At the r2SCAN meta-GGA level, selenium substituting for antimony (SeSb) in Al₆PAs₄Sb (Pm, #6) (1 of 4 replaced) shows an a-axis lattice constant of 6.993 Å, a unit cell dimension b of 4.023 Å, a c lattice constant of 9.880 Å, an average nearest-neighbor distance at the 4-coordinate dopant site of 2.540 Å and a ΔV/V (per-atom volumes) of -1.314 %. At the r2SCAN meta-GGA level, a (010)-oriented surface of ScMo₅ (Cmmm, #65) (slab thickness = 9.6 Å) shows a surface energy γ of 4.2 J m-2. According to WC, a (001)-oriented surface of Au₈AgIn₂ (Immm, #71) (slab thickness = 5.9 Å) (remark: doubtful: it includes the strain energy of another functional's geometry) has a surface energy γ of 1.3 J m-2. According to r2SCAN meta-GGA, YCuSi (Pmmm, #47) has a N(E) within ~0.4 eV of EF of 0.452 states/eV per atom.